According to r²SCAN+rVV10, [Al(NMe2)3]2 adsorbed on hydroxylated α-Al2O3(0001), with 15.3 bridging OH per nm² (molecular adsorbate, areal density 0.73 nm⁻²) has a closest-contact distance between adsorbate H and surface O atoms not bonded to each other of 2.38 angstrom, a largest-magnitude change in Al-N bond length on adsorption (signed) of 0.017 angstrom and a largest-magnitude change in C-N bond length on adsorption (signed) of 0.010 angstrom.

According to r²SCAN+rVV10, RuCp2 adsorbed on bare α-quartz SiO2(0001), closed by siloxane bridges (molecular adsorbate, areal density 0.70 nm⁻²) has a closest-contact distance between adsorbate H and surface O atoms not bonded to each other of 2.59 angstrom.